[transition-state theory on optB88-vdW//r²SCAN+rVV10] bare W(110) slab, reaction Hf(OtBu)4 → Hf(OtBu)3* + OtBu* (Hf(OtBu)4 = tetrakis(tert-butoxo)hafnium) at a full inhibitor layer of trimethoxy(propyl)silane (bound by Si(nPr)(OMe)3 → SiC5H13O2* + CH2O* + ½ H2; 2.0 per nm²), surface cell area 1.48 nm², p = 10 Pa (remark: not checked against measurements; from a constrained structure, not a true saddle; the final products' energy is unknown; the inhibitors move aside, over an unknown barrier; with estimated vibrations): log10(r_net / s⁻¹) per site at 150 °C, competing reactions neglected = -46.2, log10(r_net / s⁻¹) per site at 250 °C, competing reactions neglected = -38.7, log10(r_net / s⁻¹) per site at 350 °C, competing reactions neglected = -33.7
[DFT (PBEsol)] (Zn, Si) co-doped layered hexagonal GaN with 25% Zn and 25% Si on the cation sites, layers held flat, stress-free, Ga24Zn12Si12N48 SQS supercell, one configuration (remark: not checked against measurements): energy difference from the wurtzite phase, E − E_wurtzite = 457.8 meV per formula unit
[HSE06 ΔSCF] Al2O3-on-Al0.25Ga0.75N heterostructure with (0001) substrate orientation, Al atom (bonded to 4 O at 1.74 to 1.83 Å; 3.4 Å from the defect's centre; 1.9 Å into the amorphous Al2O3 from the interface at the N face (000-1) of Al0.25Ga0.75N) at an O vacancy (charge +2; 2.9 Å into the amorphous Al2O3 from the interface at the N face (000-1) of Al0.25Ga0.75N) in a stack (remark: atoms' shifts narrowly missed their lab check; one small model of the interface; the glass has partly ordered; includes a wider rearrangement of the stack; atoms move off their sites; the frozen core made Al's shifts 12% off in test molecules): EB(Al 2p, with defect) − EB(Al 2p, same atom without defect) = 1.93 eV
[rev-vdW-DF2] atomic P on the Al-terminated θ-CuAl2(001) surface, 1.4 P/nm², most stable site: height h of P above the top atoms of the bare surface = 1.79 Å, distance from the phosphorus atom to its nearest aluminum neighbor = 2.34 Å, AIM atomic charge q_P = -1.76 e